Simulation summary

C₉H₁₆O₄ in P1̄ / r²SCAN+rVV10 / distance between the nearest hydrogen and oxygen atoms 0.98 Å / distance between the nearest carbon and hydrogen atoms 1.09 Å / distance between the nearest carbon and oxygen atoms 1.22 Å
Cs₂NaYSb₂ (cesium sodium yttrium antimonide) in Ibam / r²SCAN+rVV10 / Vzz(Cs) 0.72 ×10²¹ V/m² / Cs-site field-gradient asymmetry parameter 0.65 / Cs quadrupolar coupling magnitude 0.060 MHz / highest ν_NQR(Cs) 0.012 MHz / Vzz(Na) 0.66 ×10²¹ V/m² / Na-site field-gradient asymmetry parameter 0.96
La2SnAs in Cmcm, 119Sn Mössbauer spectrum / r²SCAN+rVV10 / isomeric shift of Sn referred to CaSnO₃ or SnO₂ 1.99 mm/s / QS(Sn) 1.63 mm/s / Vzz(Sn) -19.6 ×10²¹ V/m² / Sn-site field-gradient asymmetry parameter 0.01
ScBr₄ (scandium bromide) in C2/m / r²SCAN+rVV10 / E_above_hull 54 meV/atom / crystal binding energy relative to isolated atoms 3.54 eV/atom / volumetric mass density 3.39 g cm⁻³
LiV₂O₅ (lithium vanadium oxide) in Pmn2₁ / r²SCAN+U / m*h,a 3.4 m_0 / hole effective mass along c 9.4 m_0
Cs₅As₂Cl₂ in Cmce / r²SCAN+rVV10 shifted to the HSE06 gap / calculated offset of the absorption onset above the band gap 0.48 eV / optical absorption edge at 10 μm⁻¹ (direct transitions only) 1.30 eV / linear absorption coefficient (direct transitions, 589 nm) 0.082 per μm / ideal solar cell efficiency for a 0.5 μm thick absorber with direct absorption only 9.7 %
Bi3Mg2Nb3O14 in R-3m / r²SCAN shifted to the HSE06 gap / optical absorption edge at 1 μm⁻¹ (direct transitions only) 3.69 eV / calculated offset of the absorption onset above the band gap 0.25 eV / optical absorption edge at 10 μm⁻¹ (direct transitions only) 3.91 eV / linear absorption coefficient (direct transitions, 589 nm) 0.00 per μm / ideal solar cell efficiency for a 0.5 μm thick absorber with direct absorption only 0.6 %
LiPuO3 in Pnma / hybrid DFT (HSE06) / calculated bandgap 2.00 eV
In4GaBi2 in Cmmm / r²SCAN+rVV10 / L* 90 / a* 1 / yellowness (b*) 3 / CIE 1976 a,b chroma 3
CaCu6Ga6 in Immm / DFT (r2SCAN) / R at λ = 450 nm 65 % / R at λ = 550 nm 67 % / R at λ = 633 nm 66 % / R at λ = 650 nm 66 %
Ti2MnPdSb2 in R3m / DFT (r2SCAN) / bulk modulus B 100 GPa
NbIrS4 in Pmn21 / r²SCAN+rVV10 shifted to the HSE06 gap / refractive index along the a axis at 589 nm 3.26 / nb(589 nm) 3.80 / refractive index n in the crystallographic c direction at λ = 589 nm 3.09
La₄BiSe₃ (lanthanum bismuth selenide) in Pmmm / r²SCAN+rVV10 / ratio of absorption cross-section to particle volume for a small sphere suspended in water at wavelengths of 400 to 700 nm 16 μm²/μm³ / ratio of absorption cross-section to particle volume for a small sphere suspended in water at wavelengths of 700 to 1350 nm 22 μm²/μm³
LaCr₂CmO₆ in Pmc2₁ / r²SCAN+U shifted to the HSE06 gap / refractive index along the a axis at 589 nm 2.23 / nb(589 nm) 2.25 / refractive index n in the crystallographic c direction at λ = 589 nm 2.24
Rb₄Dy₃NpS₈ (rubidium dysprosium neptunium sulfide) in R3̄m / r²SCAN+rVV10 shifted to the HSE06 gap (remark: 4f levels left out) / calculated offset of the absorption onset above the band gap 0.05 eV / optical absorption edge at 10 μm⁻¹ (direct transitions only) 4.30 eV / linear absorption coefficient (direct transitions, 589 nm) 3.5 per μm / ideal solar cell efficiency for a 0.5 μm thick absorber with direct absorption only 24.2 %
YZn₁₁Ge (yttrium zinc germanide) in C2/m / DFT (r2SCAN) / ε2^inter(0.5 eV) 81 / ε2^inter(0.75 eV) 57 / ε2^inter(1 eV) 56 / ε2^inter(1.25 eV) 53 / ε2^inter(1.5 eV) 44 / ε2^inter(2 eV) 39